{"formula": "HfVS2Se2", "sg": "Cm", "case": "atomically thin sheet, 1L", "xc": "r2SCAN+D3(BJ)-ATM", "remark": "doubtful", "work function Φ [eV]": 5.99}
{"formula": "Ca2AgIn5", "sg": "I4/mmm", "case": "neutral In-on-Ag antisite defect, 32-atom simulation cell, with respect to the elemental phases", "xc": "DFT-r2SCAN", "energy of formation [eV]": -0.53}